Computed values

Formula; Space group; Theory; d_min(Rh–first shell) [Å]; d_max from Rh to its first coordination shell [Å]
IrRh2Al3; C2/m, no. 12; GGA-PBEsol; 2.565; 2.585
RhCo2; C2/m, no. 12; GGA-PBEsol; 2.511; 2.626